[DFT-LDA] YTi2CoH6 (space group No. 38): volume = 8.2 Å³/atom
[GGA-PBE] Na3ClI2 (space group P-3m1), +3% biaxial strain in the (0001) plane, other dimensions held: lowest optical phonon at the zone centre (negative if imaginary) = 38.85 cm⁻¹, mean electronic relative permittivity = 3.027
[GGA-PBE] Pb4SnS4Se (space group No. 160): volume = 27.2 Å³/atom
[GGA-PBE] NaAgCl2 (space group P3m1): lowest optical phonon at the zone centre (negative if imaginary) = 31.74 cm⁻¹
[GW (G₀W₀@PBE)] ordered MgS0.5Se0.5 (space group No. 115), -1.6% uniaxial strain along [001]: theoretical band gap = 4.31 eV
[DFT-LDA] Ga2Al2P3Sb (space group Pm): volume = 21.7 Å³/atom
[PET-OMat-S (machine-learned potential)] CdMg2Sn (space group No. 216): lowest optical phonon at the zone centre (negative if imaginary) = 73.08 cm⁻¹
[GGA-PBE] Ta2O5 (space group No. 139), at 5 GPa: lattice constant a = 5.249 Å, lattice constant c = 9.361 Å, density = 5.691 g/cm³, mean distance to the nearest neighbour = 1.894 Å, shortest distance from O to its first shell of neighbours = 1.866 Å, longest distance from O to its first shell of neighbours = 1.915 Å; vs measured: Ta2O5 (rhombic) at ambient pressure: density = 8.2 g/cm³
[GGA-PBE] HfO2 (space group No. 137), -1% biaxial strain in the (001) plane (remark: doubtful): lowest optical phonon at the zone centre (negative if imaginary) = 72.39 cm⁻¹
[PBE0@PBE] ordered Hg0.25Zn0.75S (space group No. 156), +2% biaxial strain in the (10-10) plane: theoretical smallest direct gap = 2.446 eV
[rSCAN] TaCuAl10 (space group No. 148): density of states within about 0.4 eV of the Fermi level = 0.397 states/eV per atom
[GGA-PBEsol] Nb3V2CN4 (space group Amm2), +3% biaxial strain in the (010) plane: density of states within about 0.2 eV of the Fermi level = 0.406 states/eV per atom, energy relative to the unstrained cell = 37.54 meV/atom, mean in-plane stress, positive in tension = 19.96 GPa
[GGA-PBE] Mg5Zn3O8 (space group R3m), +0.5% biaxial strain in the (0001) plane: lattice constant a = 3.027 Å, lattice constant c = 60.19 Å, density = 4.647 g/cm³, mean distance to the nearest neighbour = 2.143 Å, shortest distance from O to its first shell of neighbours = 2.112 Å, longest distance from O to its first shell of neighbours = 2.207 Å
[SevenNet-l3i5 (machine-learned potential)] RbCuScN2 (space group P-4m2), +3% uniaxial strain along [100], other dimensions held: energy relative to the unstrained cell = 5.103 meV/atom, uniaxial stress, positive in tension = 2.825 GPa
[HSE03] ordered Rb2K0.5Na0.5AuO (space group No. 123), -4.5% biaxial strain in the (001) plane (remark: doubtful: the step to a band edge, which was taken from another method's bands, may not hold here): theoretical band gap = 0.88 eV
[DFT-LDA] Ga3B2P3Sb2 (space group R3m) (remark: doubtful: the k-mesh, or the interpolation on it, may be too coarse): density of states within about 0.2 eV of the Fermi level = 0.113 states/eV per atom